* rhombohedral Al₄C₃, V_C× defect (6-fold site), biaxially strained by -1.5% in the (0001) plane, supercell of 28 atoms, carbon-rich: vdW-DF-cx (remark: doubtful: it includes the strain energy of another functional's geometry) E_f 2.8 eV
* fcc Fe (space group Fm-3m), (001) surface, 14.0 Å film: revPBE (remark: not the ground state) surface formation energy 1.2 J m⁻²; vs experiment: Fe (γ, Fm-3m): mean surface energy = 2.15 J/m² (high temperature, printed temperature unit doubtful)
* fluorite-type SrF₂(111), 10.0 Å thick film: HSE06@PBE VBM depth below vacuum 9.5 eV; vs experiment: SrF2 (Fm-3m): ionisation energy = 10.96 eV (printed as work function, Fermi energy plus half the gap)
* Al₂InSbAs₂(100) (space group Imm2), 10.5 Å thick film: r²SCAN+rVV10 CBM depth below vacuum 4.3 eV